Calculated properties

| Formula | System | Theory | Remark | Result |
|---|---|---|---|---|
| InGaZnO₄ with an amorphous structure | metal with a share of the trapped electrons at an O vacancy holding one H (charge -1; with two electrons trapped on metals) | HSE06 ΔSCF on r²SCAN geometries | not checked against measurements; a learned potential made the glass; without the cell's charged background, about 0.2 eV higher per unit of positive charge; most sites may ionize in a larger cell; some sites aren't minima in HSE06; some sites include a lasting rearrangement of the glass; most sites are probably less stable than at charge +1 | average In 3d binding energy shift of the 8 In atoms coordinated by 5 O, with respect to the In average in the defect-free film -0.50 eV |
| amorphous InZnO_x (In/Zn = 5/1) | In atom (with a share of the trapped electrons; neighbours O at 2.09, 2.19, 2.27 and 2.56 Å; nearest metal In at 3.20 Å; 1.71 Å from the defect) at an O vacancy with one H 3.4 Å away (charge -1; as H on metal; the missing O was bonded to 3 In and 1 Zn; the metals nearest to the vacant site are In at 1.7 Å, In at 2.0 Å, In at 2.4 Å, In at 2.5 Å and Zn at 3.7 Å) | HSE06 ΔSCF on r²SCAN geometries | not checked against measurements; a learned potential made the glass; the structure isn't a minimum in HSE06; it may ionize in a larger cell; metals trap two of the electrons, and in HSE06 such forms are almost never as stable as charge +1; without the cell's charged background, about 0.2 eV higher per unit of positive charge | In 3d BE shift vs. mean In BE of the defect-free film -0.39 eV |